GGA-PBEsol gives tetragonal LaSeF a volume of 20 Å³/atom.
r²SCAN gives CuGeAsTe [R3m] a volume of 25 Å³/atom.